Simulation summary

Crystal	Symmetry	Case	Theory	Remark	Effective mass of electrons [m_0]
monoclinic BaCs2I4	C2/m	-	PBEsol	-	0.61
trigonal PtBaTeO6	P312	-	r2SCAN+rVV10	-	1.46
monoclinic CaHOAt	C2/m	-	TM	-	0.26
triclinic Cu2HPS4	P1	-	PBEsol	-	0.48
monoclinic Hg3CdO4	Pm	-	rev-vdW-DF2	-	1.07
triclinic Re2SSe3	P-1	-	MS0	-	0.78
CuSO4	P21/m	sheet, 2 layers	r2SCAN+D4	not the ground state; doubtful	3.79
BaAg2SiSe2Te2	Fmm2	-	r2SCAN	-	0.18
BaAg2SnTeS2Se	P1	-	PBEsol	doubtful	0.39
triclinic Li3NaH12Si8O24	P1	-	PBEsol	doubtful: the cell isn't fully relaxed	0.51
triclinic Pd2Si5GeP4	P1	-	HSE06	-	0.20
monoclinic Al3Zn3As2PS3	Cm	-	mTASK	-	0.26
tetragonal SrRbSb	P4/nmm	-	TASK	-	0.77
monoclinic Zn2HgSe3	Cc	-	PBEsol	-	0.04
tetragonal Bi2Ca5O2	P4/mmm	-	LDA	-	0.14
monoclinic AlGaSe3	C2/m	-	GAM	-	0.19
orthorhombic MgCs2BrCl3	Immm	-	PBEsol	-	0.38
triclinic Mg4SiGe3P2As6	P1	-	r2SCAN	doubtful	0.68
tetragonal TlLi2I3	P-4m2	-	HSE06	-	0.47
rhombohedral InSe	-	nanosheet, 1-layer slab	r2SCAN+D3(BJ)	-	0.20
tetragonal MoCu2Se4	I-42m	nanosheet, 3-layer slab	optPBE-vdW	-	0.91
tetragonal Tl2KCsSe4	I422	-	TASK	doubtful	0.54
monoclinic Cd2Mg2SeTe3	Pm	-	vdW-DF3-opt2	-	0.13
In3GaSe2S2	Pm	-	LDA	-	0.10
tetragonal SnBe2SiP4	I-4	-	r2SCAN+rVV10	-	0.32
rhombohedral CdI2	R-3m	nanosheet, 2-layer slab	rVV10	-	0.46
Cr2AsPS8	Cm	-	r2SCAN	doubtful	0.59
rhombohedral Cd2CaTeO6	R3	-	r2SCAN	-	0.31
orthorhombic Hg3BeS4	Amm2	-	mBEEF	-	0.11
triclinic Pb4STe3	P-1	-	r2SCAN	doubtful	0.15
monoclinic Nb2CaO6	C2/m	-	r2SCAN	-	1.22
monoclinic Cd2Si2Sb3As	C2	-	r2SCAN	-	0.05